DFT results

- rhombohedral Co-Ag-Cu compound CoAgCu₂ [R3m]: DFT-PBEsol net moment 0.41 μB/atom